{"formula": "Hg4S2SeTe", "sg": "P-4m2", "xc": "PBEsol+D3(BJ)", "remark": "doubtful: it includes the strain energy of another functional's geometry", "formation enthalpy [eV per atom]": -0.12}
{"formula": "orthorhombic HgLi2Br4", "sg": "Ama2", "xc": "r²SCAN+SOC", "formation enthalpy [eV per atom]": -1.31}
{"formula": "V4RhPt", "sg": "F-43m", "case": "+3.6% biaxial strain in the (001) plane", "xc": "PET-OMAD-S (machine-learned potential)", "volume per atom [A^3/atom]": 13.5}
{"formula": "triclinic C6H10N22O4", "sg": "P-1", "xc": "HSE06+D3(BJ)", "computed VBM–CBM gap [eV]": 4.15}